Computed values

According to r²SCAN, layered TiLiO2 (No. 166) has a bulk modulus of 134 GPa. At the r²SCAN+rVV10 level, LiY6Al3S14 (P3) shows a bulk modulus of 69 GPa. At the r²SCAN level, MoRuGa2Si2 (F222) shows a bulk modulus of 192 GPa. At the r²SCAN level, tetragonal GaCu32Li16Ge3Si12 (No. 107) shows a bulk modulus of 107 GPa. At the r²SCAN+D4 level, orthorhombic HBr (No. 62) shows a bulk modulus of 6 GPa. At the r²SCAN level, orthorhombic BaGe2O5 (No. 64) shows a bulk modulus of 113 GPa. According to r²SCAN, LuBiS3 (Pnma) has a bulk modulus of 64 GPa. According to r²SCAN+rVV10, NaTlSe (P3m1) has a bulk modulus of 18 GPa.